Calculated properties

Q: What does r2SCAN meta-GGA give for the rhombohedral Rb$_{2}$CdSnCl$_{6}$ (10$\bar{1}$0) surface [No. 148] (8.7 Å thick layer)?
A: The surface energy is 0.1 J/m^2.

Task: estimate the DFT-LDA result for the (010) surface of Ti2V3Si4 [P21/c] (9.6 Å film) (remark: doubtful: it includes the strain energy of another functional's geometry).
Answer: surface energy 2.9 J/m^2

Task: estimate the DFT (PBEsol) result for the tetragonal BaAg$_{4}$Sb$_{2}$ (100) surface [No. 136] (4.2 Å thick layer).
Answer: surface energy 0.7 J/m^2

Task: estimate the WC result for Mn₂AuN(112̄0) surface [No. 166] (5.7 Å thick layer) (remark: doubtful: it includes the strain energy of another functional's geometry).
Answer: surface energy 2.0 J/m^2

Q: What does DFT (PBEsol) give for the monoclinic Cs$_{2}$TaBr$_{2}$I$_{4}$ (110) surface [No. 12] (12.9 Å thick layer)?
A: The surface energy is 0.1 J/m^2.

Q: What does DFT (PBEsol) give for the (110) surface of RuFeP4 [P2/m] (12.2 Å film)?
A: The surface energy is 1.7 J/m^2.

Task: estimate the DFT (PBEsol) result for the cubic PaO$_{2}$ (110) surface [No. 225] (3.8 Å thick layer).
Answer: surface energy 1.2 J/m^2

Task: estimate the DFT (PBEsol) result for the tetragonal Sc$_{2}$ZrIn (100) surface [No. 139] (6.6 Å thick layer).
Answer: surface energy 1.5 J/m^2

Task: estimate the HSE06 hybrid DFT result for the orthorhombic Y$_{2}$FeNiGe$_{4}$ (010) surface [No. 38] (6.1 Å thick layer) (remark: doubtful: it includes the strain energy of another functional's geometry).
Answer: surface energy 0.8 J/m^2

Q: What does SevenNet-0 (machine-learned potential) give for the (100) surface of La2Cr2CSi2 [I4/mmm] (6.0 Å film)?
A: The surface energy is 0.9 J/m^2.

Q: What does DFT (PBEsol) give for the (001) surface of Na3NbSe4 [I-43m] (18.4 Å film)?
A: The surface energy is 0.2 J/m^2.

Task: estimate the HSE03 result for the hexagonal Mg$_{3}$YSc$_{3}$ (0001) surface [No. 176] (13.1 Å thick layer) (remark: doubtful: it includes the strain energy of another functional's geometry).
Answer: surface energy 1.1 J/m^2

Task: estimate the DFT (PBEsol) result for the tetragonal RuPdGa$_{2}$ (110) surface [No. 123] (6.5 Å thick layer).
Answer: surface energy 1.5 J/m^2

Task: estimate the WC result for RbK₂PtO₄(1 0 0) surface [No. 119] (6.3 Å thick layer) (remark: doubtful: it includes the strain energy of another functional's geometry).
Answer: surface energy 0.5 J/m^2

Q: What does HISS give for the monoclinic Pb$_{2}$SeO$_{4}$F$_{2}$ (001) surface [No. 15] (8.3 Å thick layer) (remark: doubtful: it includes the strain energy of another functional's geometry)?
A: The surface energy is 0.2 J/m^2.

Task: estimate the r2SCAN meta-GGA result for the cubic Cr$_{4}$SnS$_{8}$ (110) surface [No. 216] (10.6 Å thick layer).
Answer: surface energy 0.9 J/m^2